Crystal; Symmetry; Case; Functional; Result
B2NP; R3m; +2.4% uniaxial strain along [0001]; GFN1-xTB (tight binding); "strain-induced change in total energy 8.435 meV atom⁻¹; uniaxial stress (tension positive) 12.40 GPa"
Ga2AlAs3; Imm2; +0.75% biaxial strain in the (001) plane; DFT (PBE); "strain-induced change in total energy 0.886 meV atom⁻¹; average of the two in-plane principal stresses (tension taken as positive) 0.783 GPa"